Calculated properties

Formula  Case  Functional  Remark  0 K bond dissociation energy [eV]
gas-phase dissociation YH(vinyl)2 → YH(vinyl) + C2H3  -  B2GP-PLYP-D3(BJ)//ωB97X-D3(BJ)  not checked against measurements  3.56
gas-phase bond fission of PbCl3 yielding PbCl2 + Cl  -  ωB97M-V//ωB97X-D3(BJ)  not checked against measurements  1.07
the gas-phase dissociation Ba(OH)2 → Ba(OH) + OH  -  CCSD(T)//ωB97X-D3(BJ)  not checked against measurements  4.51
gas-phase dissociation HfCl3(dmp) → HfCl3 + dmp  dmp: 3-dimethylaminopropyl  PBE0-D3(BJ)//ωB97X-D3(BJ)  not checked against measurements  4.02